## LuFe4Ge2 in P42/mnm
DFT (r2SCAN) results
electric field gradient (EFG) V$_{zz}$ at lutetium nuclei: 6.20 ×10²¹ V/m²
(V$_{xx}$ − V$_{yy}$)/V$_{zz}$ at the Lu site: 0.75
magnitude of e²qQ/h at the Lu site: 523 MHz
highest pure quadrupole resonance frequency of lutetium: 105 MHz
electric field gradient (EFG) V$_{zz}$ at iron nuclei: -0.76 ×10²¹ V/m²
(V$_{xx}$ − V$_{yy}$)/V$_{zz}$ at the Fe site: 0.67

## Ba$_4$SnP$_4$ in P4$_2$/nmc
r²SCAN+rVV10 results
electric field gradient (EFG) V$_{zz}$ at barium nuclei: -6.24 ×10²¹ V/m²
(V$_{xx}$ − V$_{yy}$)/V$_{zz}$ at the Ba site: 0.51
magnitude of e²qQ/h at the Ba site: 35.6 MHz
highest pure quadrupole resonance frequency of barium: 18.6 MHz
electric field gradient (EFG) V$_{zz}$ at tin nuclei: 0.021 ×10²¹ V/m²
(V$_{xx}$ − V$_{yy}$)/V$_{zz}$ at the Sn site: 0.00

## Tl$_5$Nb$_2$Cl$_{12}$ in C2/m
r²SCAN+rVV10 results
electric field gradient (EFG) V$_{zz}$ at niobium nuclei: 7.72 ×10²¹ V/m²
(V$_{xx}$ − V$_{yy}$)/V$_{zz}$ at the Nb site: 0.46
magnitude of e²qQ/h at the Nb site: 59.7 MHz
highest pure quadrupole resonance frequency of niobium: 9.78 MHz

## BaCu$_2$Al$_5$ in Immm
DFT (r2SCAN) results
electric field gradient (EFG) V$_{zz}$ at barium nuclei: 7.57 ×10²¹ V/m²
(V$_{xx}$ − V$_{yy}$)/V$_{zz}$ at the Ba site: 0.32
magnitude of e²qQ/h at the Ba site: 43.2 MHz
highest pure quadrupole resonance frequency of barium: 22.0 MHz
electric field gradient (EFG) V$_{zz}$ at copper nuclei: 0.63 ×10²¹ V/m²
(V$_{xx}$ − V$_{yy}$)/V$_{zz}$ at the Cu site: 0.82

## Na$_2$Cr$_2$TiTe$_6$ in C2/m
r²SCAN+rVV10 results
electric field gradient (EFG) V$_{zz}$ at sodium nuclei: -0.20 ×10²¹ V/m²
(V$_{xx}$ − V$_{yy}$)/V$_{zz}$ at the Na site: 0.08
magnitude of e²qQ/h at the Na site: 0.511 MHz
highest pure quadrupole resonance frequency of sodium: 0.256 MHz
electric field gradient (EFG) V$_{zz}$ at chromium nuclei: 0.43 ×10²¹ V/m²
(V$_{xx}$ − V$_{yy}$)/V$_{zz}$ at the Cr site: 0.80

## Zr$_6$AgSb$_2$ in P$\bar{6}$2m
DFT (r2SCAN) results
electric field gradient (EFG) V$_{zz}$ at silver nuclei: 5.18 ×10²¹ V/m²
(V$_{xx}$ − V$_{yy}$)/V$_{zz}$ at the Ag site: 0.00
electric field gradient (EFG) V$_{zz}$ at antimony nuclei: 3.75 ×10²¹ V/m²
(V$_{xx}$ − V$_{yy}$)/V$_{zz}$ at the Sb site: 0.00
magnitude of e²qQ/h at the Sb site: 49.2 MHz
highest pure quadrupole resonance frequency of antimony: 14.8 MHz

## Y$_2$MgPd$_2$ in Immm
DFT (r2SCAN) results
electric field gradient (EFG) V$_{zz}$ at palladium nuclei: 9.70 ×10²¹ V/m²
(V$_{xx}$ − V$_{yy}$)/V$_{zz}$ at the Pd site: 0.48
magnitude of e²qQ/h at the Pd site: 155 MHz
highest pure quadrupole resonance frequency of palladium: 44.6 MHz

## CaCu$_2$Sb$_2$ in I4/mmm
DFT (r2SCAN) results
electric field gradient (EFG) V$_{zz}$ at calcium nuclei: 0.35 ×10²¹ V/m²
(V$_{xx}$ − V$_{yy}$)/V$_{zz}$ at the Ca site: 0.00
magnitude of e²qQ/h at the Ca site: 0.341 MHz
highest pure quadrupole resonance frequency of calcium: 0.073 MHz
electric field gradient (EFG) V$_{zz}$ at copper nuclei: -0.25 ×10²¹ V/m²
(V$_{xx}$ − V$_{yy}$)/V$_{zz}$ at the Cu site: 0.00